PBEsol predicts that ReZrSi (space group P-62m) has a phonon resistivity ρ_ph perpendicular to c at T = 300 K of 68.66 uOhm cm, a phonon-limited resistivity along the c axis at 300 K of 25.79 uOhm cm, a λ_ep of 0.175 and an average distance an electron travels between collisions at 300 K of 9.263 nm.
PBEsol gives BiSc2AgSe2 (space group I-4m2) a V/N of 29.5 Å³ per atom.